Calculated properties

According to r²SCAN+rVV10, the reaction C4H7O2* + H* → nPrCOOH at a full inhibitor layer of butanoic acid (bound by nPrCOOH + OH* → C4H7O2* + H2O; 0.7 per nm²) on SiOCH model surface of methylated a-SiO₂ (2.8 Si-CH₃/nm², 1.4 OH/nm²) (supercell area of 1.45 nm²) (remark: one patch of a glass that a learned potential made; the saddle may be that of another motion; the slab may have a lower form) has a d_TS(H–O) of the bond formed in the reaction of 4.44 Å, a d_TS(O–Si) of the bond formed in the reaction of 3.84 Å, a d_TS(O–H) of the bond cleaved in the reaction of 0.97 Å, a d_TS(O–Si) of the bond cleaved in the reaction of 1.94 Å, a lower bound on the magnitude of the imaginary vibrational frequency at the transition state of 110 cm^-1 and a zero-point energy correction to the activation energy of -0.01 eV.

At the r²SCAN+rVV10 level, the reaction C11H19O2* + H* → Hthd at a full inhibitor layer of 2,2,6,6-tetramethyl-3,5-heptanedione (enol) (bound by Hthd + OH* → C11H19O2* + H2O; 1.7 per nm²) on a-HfO₂ with a surface OH coverage of 6.7 per nm² (supercell area of 1.19 nm²) (remark: one patch of a glass that a learned potential made) shows a d_TS(H–O) of the bond formed in the reaction of 1.07 Å, a d_TS(O–H) of the bond cleaved in the reaction of 1.51 Å, a shorter of the two scissile oxygen–hafnium bond distances at the transition state of 2.29 Å, an oxygen–hafnium distance in the transition state for the longer of the two such bonds broken in the reaction of 2.50 Å, a lower bound on the magnitude of the imaginary vibrational frequency at the transition state of 616 cm^-1 and a zero-point energy correction to the activation energy of -0.08 eV.

At the r²SCAN+rVV10 level, the reaction OH* + aniline → NHPh* + H2O on β-Si₃N₄(0001) with 6.0 × 10¹⁴ cm⁻² OH and 6.0 × 10¹⁴ cm⁻² NH (supercell area of 1.50 nm²) (remark: the slab has a lower form) shows a d_TS(H–O) of the bond formed in the reaction of 1.53 Å, a d_TS(Si–N) of the bond formed in the reaction of 2.00 Å, a d_TS(N–H) of the bond cleaved in the reaction of 1.06 Å, a d_TS(Si–O) of the bond cleaved in the reaction of 2.49 Å, a lower bound on the magnitude of the imaginary vibrational frequency at the transition state of 246 cm^-1 and a zero-point energy correction to the transition-state energy relative to the separated reactants of -0.01 eV.

According to r²SCAN+rVV10, the reaction BuSH → SBu* + H* (by S-H scission, with the H going to the surface's O; BuSH = butanethiol) on Ru(0001) with a (2×2) overlayer of 0.25 ML O in hcp hollow sites (supercell area of 1.01 nm²) has a d_TS(H–O) of the bond formed in the reaction of 1.20 Å, a d_TS(S–H) of the bond cleaved in the reaction of 1.67 Å and a lower bound on the magnitude of the imaginary vibrational frequency at the transition state of 1049 cm^-1.

At the r²SCAN+rVV10 level, the reaction aniline → NHPh* + H* (by N-H scission) on amorphous WO3 with 4.1 OH per nm² (a model of tungsten's native oxide) (1.46 nm² cell) (remark: one patch of a glass that a learned potential made) shows a d_TS(H–O) of the bond formed in the reaction of 1.12 Å, a d_TS(N–W) of the bond formed in the reaction of 2.13 Å, a d_TS(N–H) of the bond cleaved in the reaction of 1.39 Å and a lower bound on the magnitude of the imaginary vibrational frequency at the transition state of 815 cm^-1.

At the r²SCAN+rVV10 level, the reaction C2H3O2* + H2 → AcOH + H* at a full inhibitor layer of acetic acid (bound by AcOH + OH* → C2H3O2* + H2O; 5.4 per nm²) on a-Al₂O₃ with a surface OH coverage of 7.2 per nm² (supercell area of 1.11 nm²) (remark: one patch of a glass that a learned potential made; the reference surface relaxed to a lower form; the slab has a lower form) shows a d_TS(H–O) of the bond formed in the reaction of 1.24 Å, a d_TS(H–Al) of the bond formed in the reaction of 1.73 Å, a H-H distance at the transition state, for a bond that the reaction breaks of 0.97 Å, a d_TS(O–Al) of the bond cleaved in the reaction of 1.97 Å, a lower bound on the magnitude of the imaginary vibrational frequency at the transition state of 533 cm^-1 and a zero-point energy correction to the transition-state energy relative to the separated reactants of 0.14 eV.

At the r²SCAN+rVV10 level, the reaction AcOH → OAc* + H* (by O-H scission; AcOH = acetic acid) on amorphous Ta2O5 with 4.7 OH per nm² (1.27 nm² cell) (remark: one patch of a glass that a learned potential made; the slab has a lower form) shows a d_TS(H–O) of the bond formed in the reaction of 1.23 Å, a d_TS(O–Ta) of the bond formed in the reaction of 2.10 Å, a d_TS(O–H) of the bond cleaved in the reaction of 1.18 Å and a lower bound on the magnitude of the imaginary vibrational frequency at the transition state of 331 cm^-1.

At the r²SCAN+rVV10 level, the reaction aniline → aniline* (which only swaps a proton with the surface) on a-TiO₂ with a surface OH coverage of 4.1 per nm² (supercell area of 1.46 nm²) (remark: one patch of a glass that a learned potential made; the saddle may be that of another motion) shows a d_TS(H–O) of the bond formed in the reaction of 0.96 Å, a d_TS(N–Ti) of the bond formed in the reaction of 1.95 Å, a d_TS(N–H) of the bond cleaved in the reaction of 3.68 Å and a lower bound on the magnitude of the imaginary vibrational frequency at the transition state of 210 cm^-1.

At the r²SCAN+rVV10 level, the reaction C5HF6O2* + H2 → Hhfac + H* at a full inhibitor layer of hexafluoroacetylacetone (enol) (bound by Hhfac → C5HO2F6* + ½ H2; 2.7 per nm²) on bare Cu(111) slab (supercell area of 1.48 nm²) shows a d_TS(H–O) of the bond formed in the reaction of 1.23 Å, a H-H distance at the transition state, for a bond that the reaction breaks of 1.02 Å, an O-Cu interatomic distance at the TS geometry (min. of 4 bonds broken in the reaction) of 2.16 Å, a longest oxygen–copper distance in the transition state among the 4 such bonds broken in the reaction of 3.04 Å, a lower bound on the magnitude of the imaginary vibrational frequency at the transition state of 1068 cm^-1 and a zero-point energy correction to the transition-state energy relative to the separated reactants of 0.07 eV.

According to r²SCAN+rVV10, the reaction C6H11O* + H2 → C6H12O + H* at a full inhibitor layer of 3-hexyne (bound by hexyne + H* → C6H11*; 3.0 per nm²) on hydroxylated m-ZrO₂(1̄11) with 4.5 bridging OH/nm² (supercell area of 1.33 nm²) has a d_TS(H–O) of the bond formed in the reaction of 1.22 Å, a d_TS(H–Zr) of the bond formed in the reaction of 2.07 Å, a H-H distance at the transition state, for a bond that the reaction breaks of 1.01 Å, a d_TS(C–Zr) of the bond cleaved in the reaction of 4.18 Å, a d_TS(O–Zr) of the bond cleaved in the reaction of 2.79 Å and a lower bound on the magnitude of the imaginary vibrational frequency at the transition state of 669 cm^-1.

At the r²SCAN+rVV10 level, the reaction C4H12NOSi* + H2 → C4H13NOSi + H* at a full inhibitor layer of bis(dimethylamino)dimethylsilane (bound by SiMe2(NMe2)2 + H* → SiC4H12N* + C2H7N; 1.4 per nm²) on Cu₂O(100) with bridging OH at an areal density of 5.6/nm², standing in for copper's native oxide (supercell area of 1.43 nm²) shows a d_TS(H–O) of the bond formed in the reaction of 1.41 Å, a d_TS(H–Cu) of the bond formed in the reaction of 1.55 Å, a H-H distance at the transition state, for a bond that the reaction breaks of 0.93 Å, a shorter of the two scissile oxygen–copper bond distances at the transition state of 1.85 Å, an oxygen–copper distance in the transition state for the longer of the two such bonds broken in the reaction of 2.83 Å and a lower bound on the magnitude of the imaginary vibrational frequency at the transition state of 389 cm^-1.

According to r²SCAN+rVV10, the reaction Si-H* + Hf(MeCp)2Me(OMe) → Si-Hf(MeCp)2Me* + MeOH (Hf(MeCp)2Me(OMe) = methoxo(methyl)bis(methylcyclopentadienyl)hafnium) on Si(100)-(2×1), with one H on each dimer atom (1.18 nm² cell) (remark: the saddle may be that of another motion) has a d_TS(H–O) of the bond formed in the reaction of 1.03 Å, a d_TS(Hf–Si) of the bond formed in the reaction of 3.73 Å, a d_TS(Si–H) of the bond cleaved in the reaction of 2.11 Å and a lower bound on the magnitude of the imaginary vibrational frequency at the transition state of 30 cm^-1.

According to r²SCAN+rVV10, the reaction C5H7O2* + H* → Hacac at a full inhibitor layer of acetylacetone (enol) (bound by Hacac + OH* → C5H7O2* + H2O; 2.8 per nm²) on native oxide of Co metal (wurtzite CoO(0001) model, 5.7 bridging OH groups per nm²) (supercell area of 1.40 nm²) has a d_TS(H–O) of the bond formed in the reaction of 0.99 Å, a d_TS(O–H) of the bond cleaved in the reaction of 2.15 Å, an O-Co interatomic distance at the TS geometry (min. of 3 bonds broken in the reaction) of 1.98 Å, a longest oxygen–cobalt distance in the transition state among the 3 such bonds broken in the reaction of 4.17 Å, a lower bound on the magnitude of the imaginary vibrational frequency at the transition state of 106 cm^-1 and a zero-point energy correction to the activation energy of 0.01 eV.

According to r²SCAN+rVV10, the reaction OH* + BuSH → SBu* + H2O (BuSH = butanethiol) on hydroxylated rutile SnO2(110), with 4.7 terminal OH and 4.7 bridging OH per nm² (supercell area of 1.29 nm²) (remark: sensitive to the slab's thickness) has a d_TS(H–O) of the bond formed in the reaction of 1.02 Å, a d_TS(Sn–S) of the bond formed in the reaction of 3.11 Å, a d_TS(S–H) of the bond cleaved in the reaction of 1.90 Å, a d_TS(Sn–O) of the bond cleaved in the reaction of 2.51 Å, a lower bound on the magnitude of the imaginary vibrational frequency at the transition state of 115 cm^-1 and a zero-point energy correction to the transition-state energy relative to the separated reactants of 0.08 eV.

According to r²SCAN+rVV10, the reaction C3H9OSi* + H2 → C3H10OSi + H* at a full inhibitor layer of (dimethylamino)trimethylsilane (bound by SiMe3(NMe2) + H* → SiC3H9* + C2H7N; 2.7 per nm²) on model native oxide of Mo: a-MoO₃, 4.1 OH nm⁻² (supercell area of 1.46 nm²) (remark: one patch of a glass that a learned potential made) has a d_TS(H–O) of the bond formed in the reaction of 1.29 Å, a d_TS(H–Mo) of the bond formed in the reaction of 1.98 Å, a H-H distance at the transition state, for a bond that the reaction breaks of 0.94 Å, a shorter of the two scissile oxygen–molybdenum bond distances at the transition state of 2.19 Å, an oxygen–molybdenum distance in the transition state for the longer of the two such bonds broken in the reaction of 3.06 Å and a lower bound on the magnitude of the imaginary vibrational frequency at the transition state of 708 cm^-1.